DFT results

bare cubic TaN(100), distorted, surface N atom (bonded to 5 Ta, and to Si of the adsorbate; 0.6 Å below the adsorbate-free surface's top heavy atom) beside intact adsorbed SiH3(NiPr2), coverage 0.65 per nm²
functional: r²SCAN+rVV10
remark: the thin slab distorts; the surface is metastable, as it has a lower form; at best metastable, as a reacted form is lower
shortest bond length N-Ta: 2.25 Å
longest bond length N-Ta: 2.47 Å
bond length N-Si (to the adsorbate): 1.75 Å